First-principles data

SrSnTi$_{2}$O$_{6}$ (space group R3) / GW (G0W0 from HSE06) / theoretical energy band gap 4.09 eV
Al$_{5}$Ga$_{3}$N$_{8}$ (space group C222), ε_[100] = -1.5%, uniaxial / TASK / theoretical energy band gap 3.85 eV
langasite-type La$_{3}$Ga$_{5}$SnO$_{14}$, (0001)-plane biaxial strain: -3% / HSE06 hybrid DFT / theoretical energy band gap 5.31 eV [expt.: unstrained La3Ga5SnO14 (langasite family, P321): band gap 4.6 eV]
C$_{13}$H$_{9}$BrN$_{2}$O$_{2}$Te (space group P2$_{1}$/c) / HISS+SOC / theoretical energy band gap 2.32 eV